Computed values

RPBE//rev-vdW-DF2 gives H loss from cyclo[C(CH$_2$CH$_3$)CH$_2$CH$_2$CH$_2$CH$_2$CH$_2$]* to the surface, giving cyclo[C(CH$_2$CH$_3$)CH$_2$CH$_2$CH$_2$CH$_2$CH]* + H*, on Ru(0001) an activation energy (E$_a$) relative to the adsorbed reactant state of 0.45 eV. optB88-vdW//rev-vdW-DF2 predicts that H loss from cyclo[CH$_2$CH$_2$CH$_2$CH$_2$CH]* to the surface, giving cyclo[CH$_2$CH$_2$CH$_2$CHCH]* + H*, on Ir(111) (remark: the same calculation in rev-vdW-DF2 missed its lab check) has an activation energy (E$_a$) relative to the adsorbed reactant state of 0.40 eV. rev-vdW-DF2 gives splitting of W(CH$_3$)Br* into co-products WBr* and CH$_3$* on the (110) face of tungsten (remark: this method missed its lab check) an activation energy (E$_a$) relative to the adsorbed reactant state of 0.89 eV. RPBE//rev-vdW-DF2 predicts that the reaction Ta(NH)* → Ta* + NH* on N-terminated ε-TaN(10-11) (remark: the saddle has no imaginary mode on a rigid slab; the barrier may be far too high, as the path may not begin at the reactant's lowest pose) has an activation energy (E$_a$) relative to the adsorbed reactant state of 1.17 eV. RPBE//rev-vdW-DF2 predicts that H atom transfer from adsorbed CH$_2$NH to the Si-terminated C54-TiSi$_2$(111) surface, leaving CH$_2$N* has an activation energy (E$_a$) relative to the adsorbed reactant state of 1.32 eV and an E$_a$,app (from the gas-phase reactant) of 0.34 eV. r2SCAN+rVV10//rev-vdW-DF2 predicts that the elementary step CH$_3$CH(CH$_3$)CH$_3$* + * → CH$_3$CH(CH$_2$)CH$_3$* + H* on Al$_3$Ta(110) with Al termination (remark: the same calculation in rev-vdW-DF2 missed its lab check) has an activation energy (E$_a$) relative to the adsorbed reactant state of 1.74 eV and an E$_a$,app (from the gas-phase reactant) of 1.39 eV. optB88-vdW//rev-vdW-DF2 predicts that the reaction Co(Cp)* → Co(cyclo[CCHCHCHCH])* + H* on Si-terminated CoSi2(111) (remark: the same calculation in rev-vdW-DF2 missed its lab check) has an activation energy (E$_a$) relative to the adsorbed reactant state of 2.02 eV. optB88-vdW//rev-vdW-DF2 predicts that the reaction HF* → F* + H* on Si-terminated TaSi2(10-12) (remark: the same calculation in rev-vdW-DF2 missed its lab check) has an activation energy (E$_a$) relative to the adsorbed reactant state of 0.16 eV and an E$_a$,app (from the gas-phase reactant) of -0.08 eV. optB88-vdW//rev-vdW-DF2 gives SiH$_2$Br* → SiHBr* + H* on Mo(321) (remark: the same calculation in rev-vdW-DF2 missed its lab check; the saddle has no imaginary mode on a rigid slab) an activation energy (E$_a$) relative to the adsorbed reactant state of 0.00 eV. r2SCAN+rVV10//rev-vdW-DF2 predicts that the reaction MoH2Cp2* → MoH2(Cp)* + (Cp)* on Si-terminated hexagonal MoSi2(10-11) (remark: the same calculation in rev-vdW-DF2 missed its lab check; DFT didn't follow the whole path) has an activation energy (E$_a$) relative to the adsorbed reactant state of 1.24 eV and an E$_a$,app (from the gas-phase reactant) of -0.09 eV. RPBE//rev-vdW-DF2 gives the reaction Al(CH3CH(CH2)CH3)F* → AlF* + CH3CH(CH2)CH3* on Al-terminated γ-TiAl(110) an activation energy (E$_a$) relative to the adsorbed reactant state of 0.54 eV. optB88-vdW//rev-vdW-DF2 predicts that CH$_3$CHC(O)CHCHC* → CH$_2$CHC(O)CHCHC* + H* on Rh(211) (remark: the same calculation in rev-vdW-DF2 missed its lab check) has an activation energy (E$_a$) relative to the adsorbed reactant state of 0.37 eV. RPBE//rev-vdW-DF2 gives the elementary step CH$_2$N* + * → CH$_2$* + N* on Mo$_5$Si$_3$(110) with Si termination an activation energy (E$_a$) relative to the adsorbed reactant state of 1.41 eV. RPBE//rev-vdW-DF2 gives the formation of cyclo[CH$_2$CH$_2$CH$_2$CHCH]* and H* from cyclo[CH$_2$CH$_2$CH$_2$CH$_2$CH]* on the Si termination of IrSi(011) (lattice constants b < a < c) an activation energy (E$_a$) relative to the adsorbed reactant state of 1.04 eV. rev-vdW-DF2 predicts that the decomposition of chemisorbed or physisorbed CH$_3$CHCH to surface-bound CH$_3$CCH and H on Ni/Si-terminated NiSi(111) (remark: this method missed its lab check) has an activation energy (E$_a$) relative to the adsorbed reactant state of 1.28 eV. rev-vdW-DF2 predicts that the elementary step Al(CH$_3$)ClI* + * → Al(CH$_3$)I* + Cl* on Al$_3$Ti(110) with Al termination (remark: this method missed its lab check) has an activation energy (E$_a$) relative to the adsorbed reactant state of 0.21 eV and an E$_a$,app (from the gas-phase reactant) of -1.68 eV.